DFT results

| compound | symmetry | case | method | remark | lattice thermal conductivity at 200 K [W/(m K)] | lattice thermal conductivity at 400 K [W/(m K)] | lattice thermal conductivity at 600 K [W/(m K)] |
|---|---|---|---|---|---|---|---|
| 4H-SiC | - | substitutional chlorine on the carbon site, polytype 4H, site C_h, q = -1, N_def = 1E20 cm^-3, carrier scattering excluded, direction-averaged | HSE06 (partly with r2SCAN force constants) + T-matrix and Boltzmann transport | the same calculation in r2SCAN missed its lab check on dopants that give free carriers; the defect's scattering is probably a little low; from a small supercell, whose images affect the defect strongly | 413 | 160 | 106 |
| AlN | - | substitutional molybdenum on the aluminum site, charge state -1, 4 unpaired electrons, free-carrier scattering neglected, defect concentration 1 × 10²⁰ cm⁻³, directionally averaged | r2SCAN + T-matrix and Boltzmann transport | this method missed its lab check on dopants that give free carriers; the defect's scattering is probably a little low; leaves out scattering by the defect's spin or reorientation; rough, as an atom is too loosely held to be harmonic | 125 | 87.9 | 67.2 |
| alpha-Al2O3 | R-3c | interstitial Fe, charge +1, 3 unpaired electrons, no free-carrier scattering, 1e20 defects/cm³, averaged over directions | PBEsol (partly with r2SCAN force constants) + T-matrix and Boltzmann transport | the same calculation in r2SCAN missed its lab check on dopants that give free carriers; the defect's scattering is probably a little low; leaves out scattering by the defect's spin or reorientation; sensitive to a small gap between the defect's levels | 41.5 | 19.7 | 13.6 |
| ZnInGaO4 | #160 | substitutional arsenic on the oxygen site, direction-averaged, ordered crystal model, O site in a 1 Ga/3 Zn coordination shell, defect charge q = -1, N_def = 1×10^20 cm^-3, phonon-electron scattering omitted | r2SCAN + T-matrix and Boltzmann transport | this method missed its lab check on dopants that give free carriers; the defect's scattering is probably a little low; the change in the bonds probably reaches beyond the atoms calculated; the real, disordered material conducts heat much less well | 26.6 | 12.8 | 8.57 |
| α-Ga2O3 | R-3c | interstitial Cu, charge +1, no free-carrier scattering, 1e20 defects/cm³, averaged over directions | HSE06 (partly with r2SCAN force constants) + T-matrix and Boltzmann transport | the same calculation in r2SCAN missed its lab check on dopants that give free carriers; the defect's scattering is probably a little low; rough, as an atom is too loosely held to be harmonic | 18.4 | 9.19 | 6.32 |
| C | #227 | substitutional zinc atom, defect conc. 1E20/cm³, zero charge, 2 unpaired e⁻ | HSE06 (partly with r2SCAN force constants) + T-matrix and Boltzmann transport | the same calculation in r2SCAN missed its lab check; leaves out scattering by the defect's spin or reorientation; rough, as its spin state depends on the k-points | 429 | 369 | 365 |
| AlSb | - | substitutional oxygen on the antimony site, 1×10²⁰ cm⁻³ defects in the +1 charge state, O displaced from the lattice site on relaxation, without phonon–carrier scattering | r2SCAN + T-matrix and Boltzmann transport | this method missed its lab check on dopants that give free carriers; the defect's scattering is probably a little low | 18.1 | 11.8 | 9.19 |
| zinc-blende AlAs | F-43m | Ta on Al's site, charge +2, no free-carrier scattering, 1e20 defects/cm³ | r2SCAN + T-matrix and Boltzmann transport | this method missed its lab check on dopants that give free carriers; the defect's scattering is probably a little low | 33.8 | 21.5 | 16.3 |
| zinc-blende AlP | F-43m | Fe on Al's site, neutral, 5 unpaired electrons, 1e20 defects/cm³ | r2SCAN + T-matrix and Boltzmann transport | this method missed its lab check; leaves out scattering by the defect's spin or reorientation | 95.3 | 49.4 | 33.6 |
| bixbyite In2O3 | Ia-3 | Co on In's site, S6-symmetric In site, charge +1, 1 unpaired electron, no free-carrier scattering, 1e20 defects/cm³ | HSE06 (partly with r2SCAN force constants) + T-matrix and Boltzmann transport | the same calculation in r2SCAN missed its lab check on dopants that give free carriers; the defect's scattering is probably a little low; leaves out scattering by the defect's spin or reorientation; the change in the bonds probably reaches beyond the atoms calculated | 19.9 | 8.84 | 6.00 |
| zinc-blende GeSi | F-43m | Fe on Si's site, ordered model, charge -2, 4 unpaired electrons, no free-carrier scattering, 1e20 defects/cm³ | HSE06 (partly with r2SCAN force constants) + T-matrix and Boltzmann transport | the same calculation in r2SCAN missed its lab check on dopants that give free carriers; leaves out scattering by the defect's spin or reorientation; the real, disordered material conducts heat much less well | 63.9 | 37.6 | 28.4 |